Computed values

(10-10) L11 PtCu surface, 5.5 Å slab by PBE -> surface energy per unit area 1.79 J/m²
(100) Al1 N6 Sc5 surface (#12), 20.1 Å slab by PBE -> surface energy per unit area 1.05 J/m²